Computed values

When the (110) surface of ScAgCuIn (F-43m) (6.9 Å film) is calculated with r²SCAN+D3(BJ), the E_vac − EF is 4.23 eV.

When the (110) surface of half-Heusler ZrNiGe (F-43m) (6.2 Å film) is calculated with HSE06, the E_vac − EF is 4.01 eV.

We ran LDA on a (110) slab of orthorhombic TaIrSi (tantalum iridium silicide) (Pnma) (8.1 Å thick film) and found that its E_vac − EF is 4.43 eV.

When the (001) surface of SrPd4Si2 (P42/mnm) (7.5 Å film) is calculated with HSE06, the E_vac − EF is 3.48 eV.

When trigonal intermetallic Au₅CuSn₆(10-10) (P-31m) (12.9 Å thick film) is calculated with optPBE-vdW, the E_vac − EF is 4.54 eV.

We ran r²SCAN+D3(BJ)-ATM on tetragonal intermetallic Au₂In(101) (I4/mcm) (9.1 Å thick film) and found that its E_vac − EF is 4.57 eV.

When trigonal intermetallic RuRh₂(11-20) (P-3m1) (5.3 Å thick film) is calculated with MS-PBEl, the E_vac − EF is 4.56 eV.

When the (010) surface of Ir3B2 (Fdd2) (12.0 Å film) is calculated with HSE06, the E_vac − EF is 5.17 eV.

We ran r²SCAN+SOC on orthorhombic intermetallic Ir₂Rh(001) (Immm) (12.1 Å thick film) and found that its E_vac − EF is 4.81 eV.

We ran HSE06 on orthorhombic intermetallic Ag₂Cu₃Al₈(110) (Cmmm) (13.7 Å thick film) and found that its E_vac − EF is 4.30 eV.

When the (010) surface of BaCu2Al (Pmmn) (6.9 Å film) is calculated with HSE06, the E_vac − EF is 3.36 eV.

When the (110) surface of Ti2CoCu (P4mm) (8.6 Å film) is calculated with r²SCAN (remark: doubtful), the E_vac − EF is 4.15 eV.

When rhombohedral intermetallic AuAg₃In(11-20) (R3m) (10.4 Å thick film) is calculated with r²SCAN+SOC, the E_vac − EF is 4.19 eV.

When a (100) slab of tetragonal Sr₂NiH₅ (strontium nickel hydride) (I4mm) (10.3 Å thick film) is calculated with LDA, the E_vac − EF is 2.61 eV.

When the (100) surface of BaIrCu (C2/m) (21.2 Å film) is calculated with MS1, the E_vac − EF is 2.31 eV.

We ran r²SCAN on trigonal intermetallic Rh₂Pd₇(10-10) (P-31m) (16.3 Å thick film) and found that its E_vac − EF is 4.68 eV.

When tetragonal intermetallic Pt₃AuZn₄(110) (P4/mmm) (6.0 Å thick film) is calculated with r²SCAN, the E_vac − EF is 4.73 eV.

When cubic cerium monoxide(001) (Fm-3m) (12.3 Å thick film) is calculated with LDA, the E_vac − EF is 1.44 eV.

When a (101) slab of tetragonal Zr₂Ge (zirconium germanide) (I4/mcm) (10.4 Å thick film) is calculated with r²SCAN, the E_vac − EF is 3.38 eV.

We ran r²SCAN on hexagonal intermetallic Mg₃Ru₂PtSn₃(10-10) (P-62m) (6.5 Å thick film) and found that its E_vac − EF is 4.36 eV.

We ran GGA-PBEsol on tetragonal intermetallic BaCaZn(110) (P4/nmm) (5.4 Å thick film) and found that its E_vac − EF is 2.60 eV.

When the (100) surface of Ag5Al4 (I4/mmm) (8.7 Å film) is calculated with vdW-DF3-opt1 (remark: doubtful), the E_vac − EF is 4.39 eV.

When hexagonal intermetallic TaWCo₄(10-10) (P6₃mc) (8.1 Å thick film) is calculated with r²SCAN+rVV10, the E_vac − EF is 4.52 eV.

When the (110) surface of Hf4CuZn (P4/mmm) (4.5 Å film) is calculated with TM, the E_vac − EF is 4.22 eV.